First-principles data

MACE-MPA-0 (machine-learned potential) run on Hf5ZrN6 (P-6m2) finished: atomic volume = 11.8 Å3/atom
AM05 run on Hg3ZnSeTe3 (R3m) finished: atomic volume = 31.1 Å3/atom